Simulation summary

| Formula | Method | E_f [eV/atom] |
|---|---|---|
| rosiaite-type CaO₆Sb₂ | MACE-MPA-0+D3(BJ) (machine-learned potential) | -2.17 |